DFT results

We ran r2SCAN+rVV10 on the reaction O-H* + RuCp2 → O-Ru(C5H5)* + CpH (RuCp2 = bis(cyclopentadienyl)ruthenium) at a full inhibitor layer of butylphosphonic acid (bound by BuPO3H2 + OH* → PC4H10O3* + H2O; 0.7 per nm²) on SiOCH model surface of methylated a-SiO2 (2.8 Si-CH3/nm², 1.4 OH/nm²) (1.45 nm² cell) (remark: one patch of a glass that a learned potential made; the slab may have a lower form) and found that its H–C distance of the forming or breaking bond in the activated complex is 1.35 Å, its Ru–O distance of the forming or breaking bond in the activated complex is 2.11 Å, its O–H distance of the forming or breaking bond in the activated complex is 1.27 Å, its smallest of 5 reacting Ru–C interatomic distances at the saddle point is 2.17 Å and its largest of 5 reacting Ru–C interatomic distances at the saddle point is 3.07 Å.
We ran B2GP-PLYP-D3(BJ)//ωB97X-D3(BJ) on the gas-phase ion-pair formation e⁻ + Mo(O)EtCl → MoEtCl⁺ + O⁻ + e⁻ (remark: not checked against measurements; a ground state's spin is unsure) and found that its thermodynamic threshold (T = 0 K) is 12.86 eV.